When Zn_Fe in tetragonal YFeC (P4₂/mmc) (substituted fraction x = 1/8) is calculated with r2SCAN+rVV10, the density of electronic states g(E) within roughly 0.4 eV on either side of the Fermi level is 0.532 states/eV per atom, the spin polarisation in the vicinity of the Fermi level is -31.60 %, the cell spin magnetic moment is 12.6 Bohr magnetons and the highest spin magnetic moment among all atomic sites is 2.201 Bohr magnetons.
When MgRh2Al (P4/mmm) is calculated with r2SCAN+SOC, the density of electronic states g(E) within roughly 0.2 eV on either side of the Fermi level is 0.270 states/eV per atom and the mean Fermi speed is 7.704 10⁵ m/s.
We ran DFT (r2SCAN) on Hf4ZrSnN8 (Amm2) and found that its mean atomic volume is 12.0 Å³/atom.
We ran DFT-LDA on orthorhombic Ti₆CuAl₅ (Cmmm) and found that its density of electronic states g(E) within roughly 0.4 eV on either side of the Fermi level is 0.940 states/eV per atom.
We ran DFT (PBEsol) on cubic CuCr₂Se₄ (Fd3̄m) and found that its lattice constant a is 10.23 angstrom, its density is 6.000 g/cm³, its avg. NN distance rNN is 2.385 angstrom and its average distance from Cu to its 4 nearest neighbors is 2.346 angstrom. In experiments on it, a = 10.36 Å (spinel) and the density is 5.818 g/cm³ (spinel, ceramic, X-ray density).
We ran SCAN+rVV10 on cubic NbCoCuIn (F4̄3m) (remark: doubtful: it includes the strain energy of another functional's geometry) and found that its formation enthalpy is -0.04 eV per atom.
We ran r2SCAN+SOC on Bi substituting for Sn in Cu10Sn3 (P63/m) (1 in 6) (remark: doubtful: it includes the strain energy of another functional's geometry) and found that its substitution energy E_sub is 1.25 eV.
We ran r2SCAN+rVV10 on Pd_Ge in tetragonal Zr₃GeO₈ (I4̄2m) (substituted fraction x = 1/4) and found that its substitution energy E_sub is 6.42 eV.
We ran DFT (PBEsol) on Ga_Cu in tetragonal Cu₂HgSnTe₄ (I4̄2m) (substituted fraction x = 1/10) and found that its theoretical HOMO-LUMO gap is 0.000 eV.
We ran DFT (r2SCAN) on rhombohedral Mg₂PtGaO₆ (R3) and found that its density of electronic states g(E) within roughly 0.4 eV on either side of the Fermi level is 0.439 states/eV per atom.
We ran DFT (r2SCAN) on trigonal Sr₂NiCu₃Si₂ (P3m1) and found that its formation enthalpy is -0.36 eV per atom.
We ran DFT (r2SCAN) on the (110) tetragonal Mg₄Ag₅Sn surface (P4/mmm) (film 4.8 angstroms in thickness) and found that its avg. NN distance rNN is 2.793 angstrom, its separation of the film's two opposite outermost atomic planes is 3.097 angstrom and its shortest interatomic distance d_min is 2.754 angstrom.
We ran hybrid DFT (HSE06) on the (110) cubic Ba₂AuP surface (Fm3̄m) (film 8.3 angstroms in thickness) and found that its avg. NN distance rNN is 3.334 angstrom, its separation of the film's two opposite outermost atomic planes is 5.844 angstrom and its shortest interatomic distance d_min is 3.279 angstrom.
When a 2D sheet of triclinic SiAsS (P1̄) (1-layer slab) is calculated with DFT-LDA, the electron affinity is 4.14 eV.
When Zn_Ta in trigonal Ba₃SrTa₂O₉ (P3̄m1) (substituted fraction x = 1/4) is calculated with DFT (PBEsol), the substitution energy E_sub is 11.06 eV.
When monoclinic ordered Al₀.₅In₀.₁₂₅Ga₀.₃₇₅N (Cm) is calculated with DFT (r2SCAN), the average distance from Ga to its 4 nearest neighbors is 1.950 angstrom and the average distance from In to its 4 nearest neighbors is 2.093 angstrom.